DFT results

Formula & Case & Method & Remark & Hf 4f7/2 core ionization energy (relative to the vacuum level of the surface with no adsorbate, calibrated using one experimental peak) [eV] \\
\hline
amorphous HfO2 with 6.7 OH per nm² & surface Hf atom (bonded to 6 O, and to O of the adsorbate; 3.0 Å below the adsorbate-free surface's top heavy atom) beside intact adsorbed SiMe3(OH), coverage 0.84 per nm² & HSE06 ΔSCF on r2SCAN+rVV10 geometries & its lab check passed, but had no case like this; one small patch, and a learned potential made the glass; its calibration, in a metal, may not carry over; less sure for a transition metal in a compound & 20.97 \\
(0001) surface of β-Si₃N₄ with OH and NH coverages of 6.0 and 6.0 nm⁻² & Hf atom (in C12H33HfN4; bonded to 4 N, and to O of the surface) of reacted Hf(NEtMe)4 (turned into C12H33HfN4 (with H from the slab, on O)), areal coverage of 0.67 per square nanometer & PBEsol ΔSCF on r2SCAN+rVV10 geometries & its lab check passed, but had no case like this; the surface is metastable, as it has a lower form; its calibration, in a metal, may not carry over; other products may be lower; less sure for a transition metal in a compound & 21.03 \\